DFT results

crystal; symmetry; theory; average volume per atom [Å^3/atom]
Zr13Co14Pb7Te6; R3; r²SCAN; 19
Nb5AuBeAl; Fmmm; r²SCAN; 17